HSE06 ΔSCF on r2SCAN geometries predicts that the (Li_Mg + Ga_Mg) complex in B1 magnesium monoxide (charge 0, atom: Li with 6 O at 2.12 to 2.19 Å, part of the defect) (remark: such values missed their lab check, which had only other elements) has a Li 1s XPS chemical shift vs. Li on the Mg site (q = -1) of 0.40 eV.